Simulation summary

Compound & Theory & Remark & Ec − EF at the interface [eV] & EF − Ev at the interface [eV] \\
\hline
monolayer α-In2Se3 (tetrahedral In down) on Pb(111) & r2SCAN+rVV10 with HSE06 band edges & this method failed a lab check: a barrier's change between two contacts, against spectra & 0.091 & 1.446 \\